Formula	Space group	Case	Functional	Computed bandgap energy [eV]
orthorhombic ordered Mg₀.₂₅Cd₀.₂₅Zn₀.₅S	Amm2, orthorhombic	+2.4% biaxial strain in the (010) plane	HSE06@PBE	2.74